Simulation summary

N dangling bond (back-bonded to two Si) near the nitrided SiO2/Si(001) interface, 1.9 Å into the amorphous SiO2 from interface 2, total charge +1, reaction: N-H → bare N + H in a nearby bond | r2SCAN + harmonic transition-state theory (remark: one path at one site in one model; a carrier stays in the bands, so the reacting atoms have another charge; only H's modes are counted; no tunnelling; not checked against measurements) | factor by which the forward reaction is faster with hydrogen than with deuterium at 125 °C 5.4 | factor by which the forward reaction is faster with hydrogen than with deuterium at 400 °C 2.8 | kinetic isotope effect on the reverse rate constant, k_H/k_D, at 125 °C 2.5 | kinetic isotope effect on the reverse rate constant, k_H/k_D, at 400 °C 1.8